Within harmonic transition-state theory on optB88-vdW//rev-vdW-DF2, the reaction MoO2Br2* + SiH3* → MoO2Br* + SiH3Br* on Mo(110) (remark: the same calculation in rev-vdW-DF2 missed its lab check on barriers; a much lower path may exist; only an estimate, as no saddle converged; further bonds break past the saddle) is found to have a log10 k_fwd (s⁻¹ per site, unit coverages) at 200 °C of -33.9, a log10 k_fwd (s⁻¹ per site, unit coverages) at 300 °C of -25.4, a log10 k_fwd (s⁻¹ per site, unit coverages) at 400 °C of -19.4 and a 300 °C reverse rate constant per site at unit coverages, log10(k/s⁻¹) of -16.9.
Within harmonic transition-state theory on rev-vdW-DF2, the reaction CH2CC* → CHCC* + H* on Ru(10-11) (remark: this method missed its lab check on barriers) is found to have a lg(k_fwd/s⁻¹) at 200 °C of 9.4, a lg(k_fwd/s⁻¹) at 300 °C of 10.1, a lg(k_fwd/s⁻¹) at 400 °C of 10.6 and a 300 °C reverse rate constant per site at unit coverages, log10(k/s⁻¹) of 6.6.